First-principles data

Q: What does TASK give for substitutional Sn on an Zn site near the amorphous Al₂O₃/amorphous InGaZn₄O₇ interface (7.0 Å into the amorphous InGaZn4O7 from interface 2, at a site bonded to 4 O) (remark: one site in one model; shallow levels aren't counted)?
A: The stable charge q between the valence and conduction band edges of a-InGaZn₄O₇ is 2 e.